At the optB88-vdW level, NbPtSnTe6 in R3 (+2% isotropic strain within the (0001) plane) shows a calculated bandgap of 0.00 eV. At the r²SCAN+rVV10 level, CrPZr in Pnma shows a calculated bandgap of 0.00 eV.